{"formula": "4H-SiC", "case": "Ti–C defect pair (Ti_Si–C_Si), 4H polytype, charge -1, spin 1/2, on the quasi-cubic site of Si and the quasi-cubic site of Si, about C1 symmetry, nucleus: Si with 4 C at 1.83 to 1.90 Å, 3.16 Å from the atom with the most spin", "xc": "hybrid DFT (HSE06)", "remark": "the isotropic part lacks core polarization", "²⁹Si HFC Axx (principal value of smallest magnitude) [MHz]": -33.6, "²⁹Si principal hyperfine coupling constant (intermediate in magnitude) [MHz]": -33.9, "²⁹Si principal hyperfine coupling constant of largest magnitude [MHz]": -39.8}